DFT results

compound, symmetry, system, method, remark, result
Cu3O, P-31m, P = 3 GPa, AM05, -, density of states within about 0.2 eV of the Fermi level 0.233 states/eV per atom
NiCu3Ag2, P-3m1, -1% uniaxial strain along [0001], LDA, -, density of states within about 0.2 eV of the Fermi level 0.473 states/eV per atom
Zr3S4Te2, P-3m1, P = 6 GPa, r2SCAN+rVV10, -, density of states within about 0.2 eV of the Fermi level 0.232 states/eV per atom
Au3Pt, Pmmm, -, HISS, -, density of states within about 0.2 eV of the Fermi level 0.252 states/eV per atom; mean Fermi velocity 11.06 10⁵ m/s
W2GaC, R3m, "+2.4% biaxial strain in the (0001) plane, other dimensions held", r²SCAN, -, "density of states within about 0.2 eV of the Fermi level 0.587 states/eV per atom; mean Fermi velocity 5.036 10⁵ m/s; energy relative to the unstrained cell 19.25 meV/atom; mean in-plane stress, positive in tension 9.349 GPa"
Ni2RuMo, I-4m2, -, HSE06, -, density of states within about 0.2 eV of the Fermi level 0.516 states/eV per atom; mean Fermi velocity 4.586 10⁵ m/s; shear modulus (Hill average) 115.1 GPa; Young's modulus (Hill average) 304.0 GPa; elastic constant C11 363.8 GPa; elastic constant C12 235.7 GPa
Zr2Ta4C3, P31m, lattice parameters set to Ta4Nb2C3 values, r2SCAN+SOC, -, density of states within about 0.2 eV of the Fermi level 0.633 states/eV per atom
CdTa2Cl6, C2/m, -, PBEsol, doubtful, density of states within about 0.2 eV of the Fermi level 0.327 states/eV per atom